DFT results

Compound & Symmetry & Case & Theory & Remark & Ionization energy [eV] & experimental value \\
\hline
diamond cubic silicon & Fd3̄m, cubic & (001) face, 8.2 Å film, hydrogen-capped & HSE06@PBE & - & 5.52 & - \\
Al4GeO8 & C2/m & (001) surface, 22.8 Å film & DFT-PBE & - & 6.58 & - \\
SnF4 & I4/mmm & sheet, 3 layers & r2SCAN+rVV10 & - & 11.33 & - \\
zincblende mercury telluride & - & (110) face, 9.2 Å film & HSEsol & - & 5.36 & HgTe (F-43m): ionisation energy = 5.5 eV (photoelectric threshold) \\
BiSb3S3Te3 & Cm & sheet, 2 layers & PBEsol+D3 & doubtful & 4.97 & - \\
hexagonal Si₃As₃N & P6₃/m, hexagonal & (0001) face, 5.7 Å film & PBEsol+D3(BJ) & - & 5.30 & - \\
orthorhombic BaAg₂TiSe₄ & I222, orthorhombic & (001) face, 4.2 Å film & DFT (LDA) & - & 5.82 & - \\
rhombohedral HfZrN₂Cl₂ & R3m, rhombohedral & free-standing 2D crystal, 2 layers & DFT-PBEsol & doubtful & 6.64 & - \\
ZrSnS₄ & - & free-standing 2D crystal & LAK & - & 7.01 & - \\
monoclinic HfZrS₄ & C2/m, monoclinic & free-standing 2D crystal, 1 layer & DFT (LDA) & - & 6.56 & - \\
CsGaS₂-mC16 & C2/c, monoclinic & (001) face, 8.3 Å film & vdW-DF-cx & - & 5.28 & - \\
monoclinic Pt₄S₃Se₄Te & Pm, monoclinic & free-standing 2D crystal, 1 layer & PBE+D3(BJ) & doubtful & 4.68 & - \\
alpha-bismuth oxide & - & (010) face, 8.1 Å film & r2SCAN+rVV10 & - & 5.29 & - \\
CuPt-ordered InGaSb₂ & - & (112̄0) face, 4.5 Å film & DFT-PBE & - & 4.83 & - \\
tetragonal tungsten trioxide & P4/ncc, tetragonal & (100) face, 13.2 Å film & DFT-PBE & - & 8.41 & - \\
CdZnCl4 & P2/m & sheet, 2 layers & DFT (LDA) & - & 8.13 & - \\
trigonal InGaSe₂ & P3̄m1, trigonal & free-standing 2D crystal, 4 layers & PBE+D3(BJ) & - & 5.11 & - \\
Ga2AlP3 & P3m1 & (11-20) surface, 7.7 Å film & PW91 & - & 5.55 & - \\
2H-zinc sulfide & - & (101̄0) face, 13.1 Å film & SCAN & - & 6.24 & ZnS (phase not stated): ionisation energy = 7.5 eV \\
trigonal BaCa₂Sb₂ & P3̄m1, trigonal & (112̄0) face, 5.1 Å film & DFT-PBEsol & - & 3.30 & - \\
chalcopyrite silver gallium sulfide & - & (110) face, 5.9 Å film & AM05 & - & 5.83 & - \\
orthorhombic SnSiO₄ & Cmmm, orthorhombic & (010) face, 13.0 Å film & HSE06@PBE & - & 8.63 & - \\
chalcopyrite CuTlSe₂ & - & (110) face, 6.2 Å film & DFT-PBEsol & - & 5.00 & - \\
orthorhombic Lu₂Sc₃N₅ & Immm, orthorhombic & (010) face, 9.2 Å film & vdW-DF & - & 3.16 & - \\